Relaxed structures from a DFT study of W(CO)6 adsorbed on Si(111), with one CH3 on each top Si atom

They can include metastable forms and reference structures, such as a clean host or a free molecule. Learned potentials proposed many of the starting structures, and made any amorphous part.

A slab (C15H36O6Si54W), relaxed in r2SCAN+rVV10 with the first 27 atoms held:
112
Lattice="11.531 0 0 -5.7655 9.9862 0 0 0 32" pbc="T T F"
H 1.919 1.111 5
H 5.762 1.111 5
H 9.606 1.111 5
H -0.003 4.44 5
H 3.841 4.44 5
H 7.684 4.44 5
H -1.925 7.769 5
H 1.919 7.769 5
H 5.762 7.769 5
Si 1.922 1.11 6.495
Si 5.766 1.11 6.495
Si 9.609 1.11 6.495
Si 0 4.438 6.495
Si 3.844 4.438 6.495
Si 7.687 4.438 6.495
Si -1.922 7.767 6.495
Si 1.922 7.767 6.495
Si 5.766 7.767 6.495
Si 0 0 7.28
Si 3.844 0 7.28
Si 7.687 0 7.28
Si -1.922 3.329 7.28
Si 1.922 3.329 7.28
Si 5.766 3.329 7.28
Si -3.844 6.657 7.28
Si 0 6.657 7.28
Si 3.844 6.657 7.28
Si 3.843 0 9.631
Si -1.923 3.328 9.628
Si 1.922 3.329 9.629
Si 5.765 3.329 9.629
Si 0 6.657 9.629
Si 3.843 6.657 9.628
Si 7.686 6.658 9.629
Si 1.921 9.985 9.629
Si 5.765 9.985 9.629
Si 0.001 2.218 10.411
Si 3.844 2.219 10.417
Si 7.687 2.218 10.412
Si -1.923 5.548 10.411
Si 1.923 5.548 10.415
Si 5.765 5.548 10.416
Si -3.844 8.876 10.418
Si 0 8.875 10.418
Si 3.843 8.875 10.415
Si 0 2.216 12.759
Si 3.844 2.217 12.769
Si 7.686 2.217 12.76
Si -1.923 5.547 12.758
Si 1.921 5.544 12.765
Si 5.766 5.547 12.766
Si -3.845 8.875 12.769
Si -0.001 8.874 12.769
Si 3.842 8.875 12.766
Si 9.609 1.11 13.55
Si -0.003 4.434 13.547
Si 7.69 4.434 13.549
Si 1.921 1.109 13.558
Si 5.767 1.108 13.558
Si 3.845 4.437 13.558
Si -1.923 7.763 13.558
Si 1.921 7.763 13.559
Si 5.764 7.766 13.56
C -0.01 4.441 15.449
C 1.92 1.113 15.465
C 5.771 1.109 15.465
C 9.62 1.114 15.453
C 3.843 4.445 15.467
C 7.69 4.426 15.452
C -1.922 7.761 15.465
C 1.931 7.764 15.468
C 5.762 7.76 15.469
H 10.237 0.301 15.839
H 10.021 2.051 15.842
H 8.303 3.611 15.841
H -1.022 4.316 15.839
H 6.679 4.297 15.84
H 0.382 5.383 15.835
H 2.53 0.297 15.856
H 6.382 0.293 15.855
H 0.908 0.995 15.856
H 4.759 0.989 15.857
H 8.614 0.986 15.856
H 6.174 2.045 15.855
H 2.323 2.05 15.853
H 0.607 3.637 15.852
H 4.455 3.632 15.864
H 2.83 4.327 15.855
H 4.245 5.385 15.85
H 8.081 5.362 15.854
H -1.313 6.943 15.854
H 2.545 6.946 15.851
H 6.37 6.941 15.855
H -2.934 7.641 15.856
H 0.922 7.641 15.866
H 4.747 7.639 15.854
H -1.519 8.697 15.856
H 2.336 8.701 15.853
H 6.162 8.696 15.865
O 1.629 5.147 18.226
O 6.209 5.49 18.256
O 3.631 9.283 18.26
C 2.422 5.686 18.848
C 5.34 5.903 18.872
C 3.697 8.321 18.875
W 3.809 6.628 20.022
C 3.914 4.95 21.193
C 2.29 7.343 21.197
C 5.176 7.553 21.236
O 3.97 4.015 21.846
O 1.442 7.737 21.852
O 5.936 8.066 21.917

A slab (C15H36O6Si54W), relaxed in r2SCAN+rVV10 with the first 27 atoms held:
112
Lattice="11.531 0 0 -5.7655 9.9862 0 0 0 32" pbc="T T F"
H 1.919 1.111 5
H 5.762 1.111 5
H 9.606 1.111 5
H -0.003 4.44 5
H 3.841 4.44 5
H 7.684 4.44 5
H -1.925 7.769 5
H 1.919 7.769 5
H 5.762 7.769 5
Si 1.922 1.11 6.495
Si 5.766 1.11 6.495
Si 9.609 1.11 6.495
Si 0 4.438 6.495
Si 3.844 4.438 6.495
Si 7.687 4.438 6.495
Si -1.922 7.767 6.495
Si 1.922 7.767 6.495
Si 5.766 7.767 6.495
Si 0 0 7.28
Si 3.844 0 7.28
Si 7.687 0 7.28
Si -1.922 3.329 7.28
Si 1.922 3.329 7.28
Si 5.766 3.329 7.28
Si -3.844 6.657 7.28
Si 0 6.657 7.28
Si 3.844 6.657 7.28
Si 0 0 9.628
Si 3.843 0.001 9.629
Si 7.686 0 9.629
Si -1.923 3.33 9.629
Si 1.921 3.329 9.629
Si 5.765 3.329 9.629
Si -3.845 6.658 9.629
Si -0.001 6.657 9.629
Si 3.843 6.658 9.629
Si -0.001 2.219 10.412
Si 3.844 2.22 10.416
Si 7.687 2.219 10.413
Si -1.923 5.549 10.415
Si 1.922 5.548 10.416
Si 5.765 5.548 10.416
Si -3.843 8.877 10.415
Si -0.001 8.876 10.415
Si 3.844 8.877 10.412
Si -0.001 2.217 12.761
Si 3.843 2.218 12.767
Si 7.687 2.219 12.762
Si -1.923 5.548 12.765
Si 1.921 5.547 12.766
Si 5.765 5.548 12.767
Si -3.843 8.875 12.765
Si -0.002 8.876 12.765
Si 3.842 8.876 12.761
Si 1.92 1.108 13.553
Si 5.767 1.109 13.554
Si 9.609 1.109 13.553
Si -0.001 4.435 13.552
Si 3.843 4.438 13.559
Si 7.688 4.437 13.555
Si -1.922 7.766 13.56
Si 1.922 7.768 13.553
Si 5.765 7.768 13.553
C 1.917 1.118 15.459
C 5.767 1.107 15.459
C 9.611 1.11 15.46
C -0.002 4.44 15.457
C 3.844 4.44 15.47
C 7.685 4.43 15.46
C -1.919 7.768 15.466
C 1.934 7.77 15.458
C 5.771 7.77 15.458
H 0.905 0.997 15.849
H 4.756 0.986 15.849
H 10.023 2.043 15.849
H 2.315 2.06 15.841
H 8.297 3.614 15.849
H -1.013 4.318 15.849
H 6.672 4.305 15.845
H 0.395 5.38 15.842
H 2.552 6.957 15.842
H 6.385 6.956 15.846
H 2.335 8.708 15.846
H 6.172 8.707 15.848
H 2.532 0.311 15.86
H 6.377 0.291 15.851
H 10.214 0.288 15.85
H 8.598 1 15.852
H 6.167 2.045 15.852
H 0.613 3.63 15.852
H 4.449 3.618 15.859
H 2.83 4.329 15.859
H 4.256 5.375 15.856
H 8.079 5.366 15.86
H -1.304 6.956 15.857
H -2.93 7.642 15.858
H 0.928 7.641 15.862
H 4.761 7.646 15.854
H -1.522 8.707 15.855
O 1.512 5.798 18.239
O 3.8 1.811 18.267
O 6.097 5.754 18.261
C 3.793 2.771 18.887
C 2.335 5.312 18.866
C 5.259 5.289 18.884
W 3.783 4.465 20.04
C 2.321 3.639 21.213
C 5.214 3.636 21.249
C 3.779 6.143 21.214
O 1.506 3.177 21.867
O 6.011 3.178 21.927
O 3.778 7.079 21.869

A slab (C15H36O6Si54W), relaxed in r2SCAN+rVV10 with the first 27 atoms held:
112
Lattice="11.531 0 0 -5.7655 9.9862 0 0 0 32" pbc="T T F"
H 1.919 1.111 5
H 5.762 1.111 5
H 9.606 1.111 5
H -0.003 4.44 5
H 3.841 4.44 5
H 7.684 4.44 5
H -1.925 7.769 5
H 1.919 7.769 5
H 5.762 7.769 5
Si 1.922 1.11 6.495
Si 5.766 1.11 6.495
Si 9.609 1.11 6.495
Si 0 4.438 6.495
Si 3.844 4.438 6.495
Si 7.687 4.438 6.495
Si -1.922 7.767 6.495
Si 1.922 7.767 6.495
Si 5.766 7.767 6.495
Si 0 0 7.28
Si 3.844 0 7.28
Si 7.687 0 7.28
Si -1.922 3.329 7.28
Si 1.922 3.329 7.28
Si 5.766 3.329 7.28
Si -3.844 6.657 7.28
Si 0 6.657 7.28
Si 3.844 6.657 7.28
Si -0.001 0 9.628
Si 3.844 0.001 9.629
Si 7.686 0.001 9.629
Si -1.924 3.33 9.629
Si 1.922 3.329 9.629
Si 5.765 3.329 9.629
Si -3.844 6.657 9.629
Si 0 6.657 9.631
Si 3.843 6.656 9.629
Si -0.001 2.22 10.411
Si 3.845 2.22 10.415
Si 7.686 2.219 10.416
Si -1.922 5.548 10.418
Si 1.922 5.547 10.418
Si 5.766 5.547 10.416
Si -3.842 8.876 10.411
Si 0 8.877 10.418
Si 3.843 8.876 10.411
Si 0 2.219 12.759
Si 3.843 2.218 12.766
Si 7.687 2.218 12.767
Si -1.922 5.547 12.77
Si 1.921 5.547 12.77
Si 5.765 5.547 12.767
Si -3.843 8.875 12.758
Si 0 8.876 12.77
Si 3.842 8.875 12.759
Si 1.919 1.106 13.548
Si 9.612 1.107 13.548
Si 5.765 7.769 13.548
Si 5.766 1.109 13.56
Si 0 4.435 13.558
Si 3.845 4.436 13.56
Si 7.687 4.437 13.561
Si -1.923 7.767 13.558
Si 1.924 7.766 13.558
C 1.912 1.114 15.45
C 5.762 1.118 15.469
C 9.611 1.098 15.451
C 0 4.433 15.465
C 3.856 4.438 15.469
C 7.684 4.429 15.47
C -1.924 7.77 15.465
C 1.928 7.768 15.465
C 5.777 7.773 15.45
H 10.224 0.283 15.841
H 0.901 0.989 15.84
H 8.599 0.968 15.837
H 2.305 2.056 15.835
H 6.397 6.963 15.835
H 6.175 8.712 15.839
H 2.529 0.309 15.853
H 6.371 0.305 15.868
H 4.747 1.003 15.856
H 10.002 2.034 15.853
H 6.165 2.058 15.851
H 0.609 3.615 15.855
H 4.469 3.619 15.852
H 8.29 3.607 15.856
H -1.012 4.314 15.855
H 2.847 4.316 15.869
H 6.668 4.31 15.853
H 0.403 5.369 15.855
H 4.263 5.375 15.854
H 8.085 5.363 15.868
H -1.313 6.954 15.855
H 2.539 6.952 15.854
H 0.916 7.648 15.857
H 4.772 7.642 15.854
H -2.936 7.651 15.856
H -1.521 8.707 15.854
H 2.332 8.704 15.855
O 3.454 2.026 18.268
O 8.044 1.997 18.265
O 5.777 5.983 18.265
C 4.289 2.502 18.886
C 7.215 2.48 18.885
C 5.772 5.022 18.885
W 5.759 3.335 20.044
C 5.742 1.665 21.231
C 4.321 4.185 21.229
C 7.213 4.156 21.23
O 5.732 0.735 21.894
O 8.023 4.613 21.893
O 3.52 4.66 21.891

A slab (C15H36O6Si54W), relaxed in r2SCAN+rVV10 with the first 27 atoms held:
112
Lattice="11.531 0 0 -5.7655 9.9862 0 0 0 32" pbc="T T F"
H 1.919 1.111 5
H 5.762 1.111 5
H 9.606 1.111 5
H -0.003 4.44 5
H 3.841 4.44 5
H 7.684 4.44 5
H -1.925 7.769 5
H 1.919 7.769 5
H 5.762 7.769 5
Si 1.922 1.11 6.495
Si 5.766 1.11 6.495
Si 9.609 1.11 6.495
Si 0 4.438 6.495
Si 3.844 4.438 6.495
Si 7.687 4.438 6.495
Si -1.922 7.767 6.495
Si 1.922 7.767 6.495
Si 5.766 7.767 6.495
Si 0 0 7.28
Si 3.844 0 7.28
Si 7.687 0 7.28
Si -1.922 3.329 7.28
Si 1.922 3.329 7.28
Si 5.766 3.329 7.28
Si -3.844 6.657 7.28
Si 0 6.657 7.28
Si 3.844 6.657 7.28
Si -0.001 0 9.629
Si 3.844 0 9.629
Si 7.687 0.001 9.629
Si -1.922 3.329 9.629
Si 1.922 3.329 9.629
Si 5.766 3.329 9.629
Si -3.844 6.658 9.629
Si 0 6.657 9.629
Si 3.844 6.658 9.629
Si 0.001 2.219 10.413
Si 3.844 2.219 10.413
Si 7.687 2.22 10.415
Si -1.922 5.548 10.415
Si 1.922 5.549 10.415
Si 5.766 5.548 10.415
Si -3.843 8.877 10.413
Si 0.001 8.876 10.415
Si 3.843 8.876 10.414
Si 0.001 2.218 12.762
Si 3.844 2.218 12.763
Si 7.688 2.219 12.765
Si -1.923 5.547 12.765
Si 1.921 5.547 12.765
Si 5.766 5.546 12.765
Si -3.843 8.876 12.763
Si 0 8.876 12.765
Si 3.844 8.876 12.764
Si 1.923 1.109 13.554
Si 5.766 1.109 13.555
Si 9.611 1.109 13.553
Si 0 4.436 13.553
Si 3.844 4.436 13.553
Si 7.688 4.437 13.559
Si -1.922 7.767 13.554
Si 1.923 7.766 13.558
Si 5.767 7.766 13.553
C 1.924 1.111 15.461
C 5.767 1.104 15.46
C 9.61 1.111 15.458
C 0.009 4.441 15.459
C 3.847 4.441 15.458
C 7.689 4.439 15.465
C -1.919 7.766 15.46
C 1.925 7.768 15.469
C 5.763 7.774 15.459
H 6.372 0.282 15.845
H 8.597 1.005 15.846
H 2.335 2.044 15.849
H 10.021 2.044 15.849
H 0.615 3.621 15.849
H 0.421 5.376 15.841
H 4.26 5.374 15.843
H -1.317 6.943 15.848
H 4.747 7.664 15.843
H 6.171 8.709 15.846
H 2.527 0.289 15.851
H 10.21 0.288 15.852
H 0.911 1 15.852
H 4.754 0.99 15.851
H 6.178 2.034 15.858
H 4.45 3.621 15.852
H 8.293 3.618 15.857
H -1 4.334 15.86
H 2.834 4.333 15.852
H 6.677 4.329 15.858
H 8.1 5.373 15.855
H 2.526 6.943 15.857
H 6.36 6.953 15.86
H -2.931 7.655 15.854
H 0.91 7.661 15.857
H -1.506 8.698 15.851
H 2.34 8.702 15.854
O 7.722 0.404 18.305
O -0.301 6.423 18.305
O 4.279 6.438 18.291
C 0.528 6.901 18.931
C 3.449 6.911 18.919
C 1.972 9.433 18.93
W 1.99 7.745 20.089
C 2.002 6.07 21.269
C 0.549 8.572 21.287
C 3.444 8.581 21.266
O 2.008 5.136 21.927
O 4.256 9.045 21.922
O -0.253 9.033 21.957
